V_O near the a-Al₂O₃/bixbyite-In₂O₃(001) interface (0.1 Å into the amorphous Al2O3 from interface 1) was studied in TASK (remark: one site in one model; a metastable level in HSE06; a nearby site is lower; a lower state of another sort isn't counted; includes a wider rearrangement of the stack; a lower structure may be missing; the same calculation in HSE06 missed its lab check), where its transition level above valence band of bixbyite In2O3 (+2/+1) equals 2.42 eV.